{"formula": "La2CoIrN", "sg": "#123", "xc": "r2SCAN", "mean Bader basin volume (La) [Å³]": 20.2, "mean Bader basin volume (Co) [Å³]": 15.2, "mean Bader basin volume (Ir) [Å³]": 29.8, "mean Bader basin volume (N) [Å³]": 11.7}
{"formula": "Na2Te4O9", "sg": "P-1", "xc": "r2SCAN", "mean Bader basin volume (Na) [Å³]": 8.9, "mean Bader basin volume (Te) [Å³]": 18.4, "mean Bader basin volume (O) [Å³]": 15.9}
{"formula": "Au2GaSn8", "sg": "#12", "xc": "r2SCAN", "mean Bader basin volume (Au) [Å³]": 25.9, "mean Bader basin volume (Ga) [Å³]": 20.3, "mean Bader basin volume (Sn) [Å³]": 26.9}
{"formula": "SrSn(IO3)6", "sg": "#148", "xc": "r2SCAN", "mean Bader basin volume (Sr) [Å³]": 16.8, "mean Bader basin volume (Sn) [Å³]": 10.1, "mean Bader basin volume (I) [Å³]": 16.0, "mean Bader basin volume (O) [Å³]": 14.2}
{"formula": "Au2ZrGa", "sg": "#225", "xc": "r2SCAN", "mean Bader basin volume (Au) [Å³]": 22.2, "mean Bader basin volume (Zr) [Å³]": 13.3, "mean Bader basin volume (Ga) [Å³]": 14.8}
{"formula": "Ca2AgGe2", "sg": "P4/mbm", "xc": "r2SCAN", "mean Bader basin volume (Ca) [Å³]": 14.5, "mean Bader basin volume (Ag) [Å³]": 27.7, "mean Bader basin volume (Ge) [Å³]": 29.1}
{"formula": "NiPt6Au", "sg": "P4/mmm", "xc": "r2SCAN", "mean Bader basin volume (Ni) [Å³]": 9.8, "mean Bader basin volume (Pt) [Å³]": 15.9, "mean Bader basin volume (Au) [Å³]": 15.5}
{"formula": "Na4ReN3", "sg": "#9", "xc": "r2SCAN", "mean Bader basin volume (Na) [Å³]": 9.6, "mean Bader basin volume (Re) [Å³]": 25.3, "mean Bader basin volume (N) [Å³]": 22.3}
{"formula": "Zr9Al4O3", "sg": "#194", "xc": "r2SCAN", "mean Bader basin volume (Zr) [Å³]": 18.0, "mean Bader basin volume (Al) [Å³]": 19.4, "mean Bader basin volume (O) [Å³]": 10.5}
{"formula": "ZnF6", "sg": "P-1", "xc": "r2SCAN+rVV10", "mean Bader basin volume (Zn) [Å³]": 9.1, "mean Bader basin volume (F) [Å³]": 13.1}
{"formula": "La2MgRuO6", "sg": "R-3", "xc": "r2SCAN", "mean Bader basin volume (La) [Å³]": 17.6, "mean Bader basin volume (Mg) [Å³]": 4.3, "mean Bader basin volume (Ru) [Å³]": 10.2, "mean Bader basin volume (O) [Å³]": 12.1}
{"formula": "Li3Cr2TiO6", "sg": "#2", "xc": "r2SCAN+U", "mean Bader basin volume (Li) [Å³]": 2.9, "mean Bader basin volume (Cr) [Å³]": 7.6, "mean Bader basin volume (Ti) [Å³]": 7.7, "mean Bader basin volume (O) [Å³]": 12.6}
{"formula": "La2Sn2O7", "sg": "#227", "xc": "r2SCAN", "mean Bader basin volume (La) [Å³]": 18.1, "mean Bader basin volume (Sn) [Å³]": 10.2, "mean Bader basin volume (O) [Å³]": 14.0}
{"formula": "Cs2Pd3ScF12", "sg": "#166", "xc": "r2SCAN", "mean Bader basin volume (Cs) [Å³]": 40.5, "mean Bader basin volume (Pd) [Å³]": 13.9, "mean Bader basin volume (Sc) [Å³]": 8.0, "mean Bader basin volume (F) [Å³]": 15.4}
{"formula": "Ru2PtGa3", "sg": "Cmmm", "xc": "r2SCAN", "mean Bader basin volume (Ru) [Å³]": 16.3, "mean Bader basin volume (Pt) [Å³]": 18.3, "mean Bader basin volume (Ga) [Å³]": 10.6}
{"formula": "Zr4PdPt", "sg": "#124", "xc": "r2SCAN", "mean Bader basin volume (Zr) [Å³]": 18.6, "mean Bader basin volume (Pd) [Å³]": 22.7, "mean Bader basin volume (Pt) [Å³]": 24.2}
{"formula": "Ag2BiCuF8", "sg": "P-1", "xc": "r2SCAN+U", "mean Bader basin volume (Ag) [Å³]": 17.0, "mean Bader basin volume (Bi) [Å³]": 16.2, "mean Bader basin volume (Cu) [Å³]": 11.3, "mean Bader basin volume (F) [Å³]": 13.4}
{"formula": "Sc2Cr2Ge2C", "sg": "#12", "xc": "r2SCAN", "mean Bader basin volume (Sc) [Å³]": 11.1, "mean Bader basin volume (Cr) [Å³]": 12.1, "mean Bader basin volume (Ge) [Å³]": 22.8, "mean Bader basin volume (C) [Å³]": 15.0}
{"formula": "FeIr2Cu", "sg": "#12", "xc": "r2SCAN", "mean Bader basin volume (Fe) [Å³]": 10.1, "mean Bader basin volume (Ir) [Å³]": 16.2, "mean Bader basin volume (Cu) [Å³]": 10.7}
{"formula": "Y3Pd2AuIn3", "sg": "#189", "xc": "r2SCAN", "mean Bader basin volume (Y) [Å³]": 16.0, "mean Bader basin volume (Pd) [Å³]": 26.8, "mean Bader basin volume (Au) [Å³]": 25.9, "mean Bader basin volume (In) [Å³]": 23.8}
{"formula": "FeRh6Pt5", "sg": "Immm", "xc": "r2SCAN", "mean Bader basin volume (Fe) [Å³]": 9.6, "mean Bader basin volume (Rh) [Å³]": 13.8, "mean Bader basin volume (Pt) [Å³]": 15.8}
{"formula": "CrTa2F12", "sg": "#2", "xc": "r2SCAN+U+rVV10", "mean Bader basin volume (Cr) [Å³]": 10.4, "mean Bader basin volume (Ta) [Å³]": 8.8, "mean Bader basin volume (F) [Å³]": 14.6}
{"formula": "TaVSi", "sg": "#129", "xc": "r2SCAN", "mean Bader basin volume (Ta) [Å³]": 15.3, "mean Bader basin volume (V) [Å³]": 10.7, "mean Bader basin volume (Si) [Å³]": 17.5}
{"formula": "La6As3P2Te", "sg": "#12", "xc": "r2SCAN+rVV10", "mean Bader basin volume (La) [Å³]": 23.0, "mean Bader basin volume (As) [Å³]": 35.7, "mean Bader basin volume (P) [Å³]": 34.4, "mean Bader basin volume (Te) [Å³]": 39.9}